Computed values

MACE-MPA-0+D3(BJ) (machine-learned potential) gives SnTiS4 [P3m1] (under biaxial strain of -2% in the (0001) plane) an energy relative to the unstrained cell of 9.488 meV/atom and a mean in-plane stress, positive in tension of -3.868 GPa.
MACE-MPA-0 (machine-learned potential) predicts that TiSiO4 [C2] (+1% biaxial strain in the (100) plane) has an energy relative to the unstrained cell of 1.758 meV/atom and a mean in-plane stress, positive in tension of 0.280 GPa.
Stillinger-Weber (force field) gives Zn4SeTe3 [R3m] (+1.5% uniaxial strain along [0001], other dimensions held) an energy relative to the unstrained cell of 1.876 meV/atom and a uniaxial stress, positive in tension of 1.514 GPa.
EAM (force field) gives Co12W2TaTi [Amm2] (+1.5% (001) biaxial strain, out-of-plane dimension fixed) an energy relative to the unstrained cell of 7.271 meV/atom and a mean in-plane stress, positive in tension of 6.052 GPa.
DFT-PBE gives an ultrathin sheet of MoWTe4 (+2% uniaxial strain along the shortest lattice vector) (remark: doubtful: it includes the strain energy of another functional's geometry) an energy relative to the unstrained cell of -2.972 meV/atom.
MACE-MPA-0 (machine-learned potential) predicts that TaHfC2 [R-3m] (-1.5% (0001) biaxial strain, out-of-plane dimension fixed) has an energy relative to the unstrained cell of 13.62 meV/atom and a mean in-plane stress, positive in tension of -12.76 GPa.
WC predicts that TaVO5 [Pmn21] (+0.8% biaxial strain in the (010) plane) has an energy relative to the unstrained cell of 1.749 meV/atom and a mean in-plane stress, positive in tension of 2.656 GPa.
DFT-PBEsol gives In2PAs [P-4m2] (under biaxial strain of -0.8% in the (110) plane) an energy relative to the unstrained cell of 1.056 meV/atom and a mean in-plane stress, positive in tension of -0.678 GPa.
MACE-MPA-0 (machine-learned potential) gives AlGa3N2As2 [Cmm2] (under biaxial strain of -1% in the (001) plane) (remark: doubtful: it relaxed to a cell whose proportions differ from the given one's by over 8%) an energy relative to the unstrained cell of 0.831 meV/atom and a mean in-plane stress, positive in tension of -0.807 GPa.
GFN1-xTB (tight binding) predicts that B4N3P [R-3m] (under +4.5% shear between [1-100] and [11-20]) has an energy relative to the unstrained cell of 11.20 meV/atom and a shear stress of 7.306 GPa.
MACE-MPA-0 (machine-learned potential) gives Ni2CuAl3 [P4mm] (+1.6% uniaxial strain along [001]) an energy relative to the unstrained cell of 1.161 meV/atom and a uniaxial stress, positive in tension of 1.780 GPa.
MACE-MPA-0+D3(BJ) (machine-learned potential) gives Sn3Ge5 [Pm] (under +3% shear between [100] and [010]) an energy relative to the unstrained cell of 1.761 meV/atom and a shear stress of 0.702 GPa.
SevenNet-l3i5 (machine-learned potential) gives 3R-InCuO2 (under biaxial strain of -0.8% in the (11-20) plane) an energy relative to the unstrained cell of 1.380 meV/atom and a mean in-plane stress, positive in tension of -1.957 GPa.
DFT-PBEsol gives PbSi3Ge4 [P3m1] (under biaxial strain of -4.5% in the (0001) plane) (remark: doubtful) an energy relative to the unstrained cell of 42.87 meV/atom.
CHGNet 0.3.0 (machine-learned potential) gives Zr3PbO4F6 [Fm-3m] (under biaxial strain of +0.75% in the (001) plane) an energy relative to the unstrained cell of 0.731 meV/atom and a mean in-plane stress, positive in tension of 1.260 GPa.
DFT (LDA) gives Ga4InN5 [R3m] (+3% (0001) biaxial strain, out-of-plane dimension fixed) (remark: doubtful) an energy relative to the unstrained cell of 27.26 meV/atom.